{"formula": "TaNbN", "sg": "P1", "xc": "SCAN", "remark": "doubtful: it includes the strain energy of another functional's geometry", "mixing enthalpy with respect to P-31m Nb2N and P-31m Ta2N [meV/atom]": -4.363}
{"formula": "Ta2Nb4N3", "sg": "C2/m", "xc": "GGA-PBE", "remark": "doubtful: it includes the strain energy of another functional's geometry", "mixing enthalpy with respect to P-31m Nb2N and P-31m Ta2N [meV/atom]": -5.429}